Simulation summary

When In2Ga2AlSb5 in C222 is calculated with PBEsol (remark: doubtful: it relaxed to a cell whose proportions differ from the given one's by over 8%), the formation energy is -0.09 eV/atom.

We ran r2SCAN+rVV10 on SbCr2AlO6 in R3 and found that its formation energy is -2.24 eV/atom.

When Sr2LaNbO6 in C2/m is calculated with vdW-DF2, the formation energy is -3.45 eV/atom.

When Sr3ZnO4 in Amm2 is calculated with HSE06 (remark: doubtful: two programs disagree under PBEsol), the formation energy is -2.29 eV/atom.

When YCuS2 in Pnma is calculated with SevenNet-l3i5 (machine-learned potential), the formation energy is -1.38 eV/atom.

When IrPt2Si4 in C2/m is calculated with PET-OMAD-S (machine-learned potential), the formation energy is -0.62 eV/atom.

When K2RuO2F4 in C2/m, monoclinic is calculated with r2SCAN, the formation energy is -2.17 eV/atom.

When In6P3BiSb2 in P3m1, trigonal is calculated with PBEsol, the formation energy is -0.05 eV/atom.